First-principles data

[SevenNet-l3i5 (machine-learned potential)] tetragonal Fe5Mn2Ti in #139, +3% biaxial (001) strain at constant perpendicular cell length: elastic strain energy = 29.57 meV atom⁻¹, average in-plane stress (tensile positive) = 14.18 GPa